Simulation summary

According to HSE06//r2SCAN+rVV10, the initially bare (110) surface of rutile GeO2 after exchanging 3.7 oxygen atoms per square nanometer for 2 bromine atoms apiece (in-plane supercell area: 1.07 nm2) (remark: a rebuilt layer, which a real surface needn't reach; sensitive to the slab's thickness; this coverage is unstable against its neighbours, or a lower structure was missed) has a change in vacuum level on surface modification, aligned to the potential in the slab interior of 0.00 eV.